{"compound": "zinc blende CdS", "space_group": "F-43m", "system": "pressure: 8 GPa", "method": "HSE06@PBE", "calculated Eg (direct) [eV]": 2.274, "experiment": "CdS (sphalerite, F-43m) at ambient pressure: band gap = 2.4 eV"}